Calculated properties

Crystal; Symmetry; Method; Result
SrNi2(PO4)2·2H2O; C2/m; r2SCAN+U; "m*_DOS (electrons) 18 m_0; effective DOS N_c (T = 300 K) 2e+21 cm⁻³; energy offset of the next same-spin conduction band 0.00 eV; m_h* 4.5 m_0; valence-band density-of-states effective mass 4.0 m_0; N_v at room temperature 2e+20 cm⁻³"
K2LiAl3F12; R-3m; DFT (r2SCAN); "m*_DOS (electrons) 0.60 m_0; effective DOS N_c (T = 300 K) 1.2e+19 cm⁻³; energy separation between the two lowest conduction bands 2.76 eV; m_h* 7.8 m_0; valence-band density-of-states effective mass 21 m_0; N_v at room temperature 2.4e+21 cm⁻³"
Rb2AgCrCl6; Fm-3m; r2SCAN+U+rVV10; "m*_DOS (electrons) 2.0 m_0; effective DOS N_c (T = 300 K) 7.2e+19 cm⁻³; energy offset of the next same-spin conduction band 0.57 eV; m_h* 0.87 m_0; valence-band density-of-states effective mass 7.1 m_0; N_v at room temperature 4.7e+20 cm⁻³"
CdAl4As4S; R3m; DFT (r2SCAN); "m*_DOS (electrons) 0.87 m_0; effective DOS N_c (T = 300 K) 2e+19 cm⁻³; energy separation between the two lowest conduction bands 0.45 eV; m_h* 0.83 m_0; valence-band density-of-states effective mass 1.7 m_0; N_v at room temperature 5.8e+19 cm⁻³"
LiAlPo2; I-42d; r2SCAN+rVV10; "m*_DOS (electrons) 0.15 m_0; effective DOS N_c (T = 300 K) 1.5e+18 cm⁻³; energy separation between the two lowest conduction bands 0.43 eV; m_h* 0.54 m_0; valence-band density-of-states effective mass 0.55 m_0; N_v at room temperature 1e+19 cm⁻³"
K2CuNbS4; Fddd; r2SCAN+rVV10; "m*_DOS (electrons) 1.9 m_0; effective DOS N_c (T = 300 K) 6.3e+19 cm⁻³; energy separation between the two lowest conduction bands 0.00 eV; m_h* 1.2 m_0; valence-band density-of-states effective mass 2.0 m_0; N_v at room temperature 7.1e+19 cm⁻³"
RbSrAsCl6; P312; r2SCAN+rVV10; "m*_DOS (electrons) 2.5 m_0; effective DOS N_c (T = 300 K) 9.9e+19 cm⁻³; energy separation between the two lowest conduction bands 0.18 eV; m_h* 12 m_0; valence-band density-of-states effective mass 9.1 m_0; N_v at room temperature 6.9e+20 cm⁻³"
Li4AlSbO6; C2; DFT (r2SCAN); "m*_DOS (electrons) 0.65 m_0; effective DOS N_c (T = 300 K) 1.3e+19 cm⁻³; energy separation between the two lowest conduction bands 2.93 eV; m_h* 2.3 m_0; valence-band density-of-states effective mass 3.3 m_0; N_v at room temperature 1.5e+20 cm⁻³"
C28H28Cu2I2N6S2; P-1; r2SCAN+rVV10; "m*_DOS (electrons) 14 m_0; effective DOS N_c (T = 300 K) 1.3e+21 cm⁻³; energy separation between the two lowest conduction bands 0.00 eV; m_h* 38 m_0; valence-band density-of-states effective mass 14 m_0; N_v at room temperature 1.3e+21 cm⁻³"
NaLiPdF6; P42nm; DFT (r2SCAN); "m*_DOS (electrons) 12 m_0; effective DOS N_c (T = 300 K) 1e+21 cm⁻³; energy separation between the two lowest conduction bands 0.00 eV; m_h* 7.8 m_0; valence-band density-of-states effective mass 11 m_0; N_v at room temperature 9.4e+20 cm⁻³"
Na2S; P63/mmc; DFT (r2SCAN); "m*_DOS (electrons) 0.27 m_0; effective DOS N_c (T = 300 K) 3.6e+18 cm⁻³; energy separation between the two lowest conduction bands 1.74 eV; m_h* 0.78 m_0; valence-band density-of-states effective mass 1.0 m_0; N_v at room temperature 2.6e+19 cm⁻³"
NaHoP2O7; P21/c; DFT (r2SCAN); "m*_DOS (electrons) 0.53 m_0; effective DOS N_c (T = 300 K) 9.7e+18 cm⁻³; energy separation between the two lowest conduction bands 0.74 eV; m_h* 11 m_0; valence-band density-of-states effective mass 12 m_0; N_v at room temperature 1.1e+21 cm⁻³"
Cs2PtPa3O12; R-3m; DFT (r2SCAN); "m*_DOS (electrons) 6.7 m_0; effective DOS N_c (T = 300 K) 4.4e+20 cm⁻³; energy offset of the next same-spin conduction band 0.03 eV; m_h* 4.9 m_0; valence-band density-of-states effective mass 3.8 m_0; N_v at room temperature 1.9e+20 cm⁻³"
LaYO2(CN2); P3m1; DFT (r2SCAN); "m*_DOS (electrons) 3.7 m_0; effective DOS N_c (T = 300 K) 1.8e+20 cm⁻³; energy separation between the two lowest conduction bands 0.49 eV; m_h* 2.2 m_0; valence-band density-of-states effective mass 12 m_0; N_v at room temperature 1.1e+21 cm⁻³"
C14H18Br2N2; P1; r2SCAN+rVV10; "m*_DOS (electrons) 4.2 m_0; effective DOS N_c (T = 300 K) 2.2e+20 cm⁻³; energy separation between the two lowest conduction bands 0.89 eV; m_h* 18 m_0; valence-band density-of-states effective mass 15 m_0; N_v at room temperature 1.4e+21 cm⁻³"
Na6HfF12; P-1; DFT (r2SCAN); "m*_DOS (electrons) 19 m_0; effective DOS N_c (T = 300 K) 2.1e+21 cm⁻³; energy offset of the next same-spin conduction band 0.41 eV; valence-band density-of-states effective mass 23 m_0; N_v at room temperature 2.8e+21 cm⁻³; separation of the two highest valence bands in the VBM spin channel 0.05 eV"
Zn2CrV3O8; R-3; r2SCAN+U; "m*_DOS (electrons) 11 m_0; effective DOS N_c (T = 300 K) 8.8e+20 cm⁻³; energy offset of the next same-spin conduction band 0.01 eV; energy distance to the bottom of the conduction band of opposite spin 0.76 eV; m_h* 5.8 m_0; valence-band density-of-states effective mass 9.5 m_0"
Na6BaBr8; Fm-3m; r2SCAN+rVV10; "m*_DOS (electrons) 0.34 m_0; effective DOS N_c (T = 300 K) 4.9e+18 cm⁻³; energy separation between the two lowest conduction bands 0.92 eV; m_h* 3.6 m_0; valence-band density-of-states effective mass 13 m_0; N_v at room temperature 1.1e+21 cm⁻³"
Tl2LaCeSe4; P2/m; r2SCAN+rVV10; "m*_DOS (electrons) 6.4 m_0; effective DOS N_c (T = 300 K) 4e+20 cm⁻³; energy offset of the next same-spin conduction band 0.00 eV; energy distance to the bottom of the conduction band of opposite spin 0.40 eV; valence-band density-of-states effective mass 16 m_0; N_v at room temperature 1.6e+21 cm⁻³"
C9H10N2S2; P-1; r2SCAN+rVV10; "m*_DOS (electrons) 3.8 m_0; effective DOS N_c (T = 300 K) 1.9e+20 cm⁻³; energy separation between the two lowest conduction bands 0.03 eV; m_h* 2.2 m_0; valence-band density-of-states effective mass 4.5 m_0; N_v at room temperature 2.4e+20 cm⁻³"
RbPdInF6; C2; DFT (r2SCAN); "m*_DOS (electrons) 33 m_0; effective DOS N_c (T = 300 K) 4.8e+21 cm⁻³; energy separation between the two lowest conduction bands 1.51 eV; m_h* 32 m_0; valence-band density-of-states effective mass 16 m_0; N_v at room temperature 1.6e+21 cm⁻³"
BaCaSn2O6; Pmc21; DFT (r2SCAN); "m*_DOS (electrons) 0.37 m_0; effective DOS N_c (T = 300 K) 5.6e+18 cm⁻³; energy separation between the two lowest conduction bands 2.72 eV; m_h* 2.7 m_0; valence-band density-of-states effective mass 4.7 m_0; N_v at room temperature 2.6e+20 cm⁻³"
K3Pr2PmO6; C2/m; DFT (r2SCAN); "m*_DOS (electrons) 1.5 m_0; effective DOS N_c (T = 300 K) 4.7e+19 cm⁻³; energy separation between the two lowest conduction bands 0.65 eV; m_h* 3.4 m_0; valence-band density-of-states effective mass 7.2 m_0; N_v at room temperature 4.9e+20 cm⁻³"
CsRbAs2S4; C2; r2SCAN+rVV10; "m*_DOS (electrons) 1.6 m_0; effective DOS N_c (T = 300 K) 5e+19 cm⁻³; energy separation between the two lowest conduction bands 0.13 eV; m_h* 4.7 m_0; valence-band density-of-states effective mass 12 m_0; N_v at room temperature 1.1e+21 cm⁻³"
Pb3Si2O7; R-3c; DFT (r2SCAN); "m*_DOS (electrons) 1.4 m_0; effective DOS N_c (T = 300 K) 4.2e+19 cm⁻³; energy separation between the two lowest conduction bands 0.14 eV; m_h* 2.0 m_0; valence-band density-of-states effective mass 2.0 m_0; N_v at room temperature 7e+19 cm⁻³"
Sr5MnS6; C2/m; r2SCAN+rVV10; "m*_DOS (electrons) 1.1 m_0; effective DOS N_c (T = 300 K) 2.9e+19 cm⁻³; energy offset of the next same-spin conduction band 0.43 eV; m_h* 14 m_0; valence-band density-of-states effective mass 8.3 m_0; N_v at room temperature 6e+20 cm⁻³"
Cs3HIF; P21/m; r2SCAN+rVV10; "m*_DOS (electrons) 1.9 m_0; effective DOS N_c (T = 300 K) 6.4e+19 cm⁻³; energy separation between the two lowest conduction bands 0.05 eV; m_h* 15 m_0; valence-band density-of-states effective mass 16 m_0; N_v at room temperature 1.7e+21 cm⁻³"
In2ZrBr4Cl2; C2/m; r2SCAN+rVV10; "m*_DOS (electrons) 2.1 m_0; effective DOS N_c (T = 300 K) 7.9e+19 cm⁻³; energy separation between the two lowest conduction bands 0.19 eV; m_h* 0.71 m_0; valence-band density-of-states effective mass 0.88 m_0; N_v at room temperature 2.1e+19 cm⁻³"
BaIn2Te2S2; Cccm; r2SCAN+rVV10; "m*_DOS (electrons) 0.86 m_0; effective DOS N_c (T = 300 K) 2e+19 cm⁻³; energy separation between the two lowest conduction bands 0.48 eV; m_h* 0.91 m_0; valence-band density-of-states effective mass 1.8 m_0; N_v at room temperature 5.9e+19 cm⁻³"
Zn2(SO3)(SO4); P-1; DFT (r2SCAN); "m*_DOS (electrons) 0.91 m_0; effective DOS N_c (T = 300 K) 2.2e+19 cm⁻³; energy separation between the two lowest conduction bands 1.09 eV; m_h* 12 m_0; valence-band density-of-states effective mass 12 m_0; N_v at room temperature 1e+21 cm⁻³"
Ba2BiMnS5; Cmc21; r2SCAN+rVV10; "m*_DOS (electrons) 2.4 m_0; effective DOS N_c (T = 300 K) 9.1e+19 cm⁻³; energy offset of the next same-spin conduction band 0.20 eV; m_h* 8.5 m_0; valence-band density-of-states effective mass 7.7 m_0; N_v at room temperature 5.4e+20 cm⁻³"
LaCmV2O8; I-4m2; DFT (r2SCAN); "m*_DOS (electrons) 0.73 m_0; effective DOS N_c (T = 300 K) 1.6e+19 cm⁻³; energy offset of the next same-spin conduction band 0.58 eV; energy distance to the bottom of the conduction band of opposite spin 0.10 eV; m_h* 7.4 m_0; valence-band density-of-states effective mass 6.1 m_0"